| formula | system | theory | crystal volume per cation-sublattice site [Å3] | mean polar off-site displacement of the anion sublattice from fluorite [Å] |
|---|---|---|---|---|
| polar Pca2₁ phase of Hf0.5Zr0.5O2 with 3.12 cat.% Sc and 3.12 cat.% Ta | fully relaxed Hf15Zr15ScTaO64 supercell, one special quasi-random structure | r2SCAN+rVV10 | 33.38 | 0.286 |